First-principles data

1. CuNiZrAs2 in P3m1, #156, (0001) face: learned potential, on a structure that it relaxed and DFT didn't MLIP adsorption energy E_ads of H at the MLIP-relaxed geometry -0.04 eV, E_ads(CH3) from MLIP relaxation 0.32 eV, MLP-predicted Ead of H minus that of CH3 on the MLP-relaxed structure -0.36 eV
2. Pd3Hf2Mg3 in P4mm, #99, (001) face: PET-MAD, on a structure that it relaxed and DFT didn't MLIP adsorption energy E_ads of H at the MLIP-relaxed geometry -0.12 eV, E_ads(CO) from MLIP relaxation -0.95 eV, MLP-predicted Ead of H minus that of CO on the MLP-relaxed structure 0.84 eV
3. GaRu2Ge in Fm-3m, #225, (110) face: learned potential, on a structure that it relaxed and DFT didn't MLIP adsorption energy E_ads of H at the MLIP-relaxed geometry -0.30 eV, E_ads(CH3) from MLIP relaxation 0.76 eV, MLP-predicted Ead of H minus that of CH3 on the MLP-relaxed structure -1.06 eV
4. Pt3B in Cm, (001) surface: PET-MAD, on a structure that it relaxed and DFT didn't MLIP adsorption energy E_ads of H at the MLIP-relaxed geometry -0.49 eV, MLIP adsorption energy E_ads of S at the MLIP-relaxed geometry -1.31 eV, adsorption energy of H relative to that of S from a machine-learned potential (structures relaxed with the same potential) 0.82 eV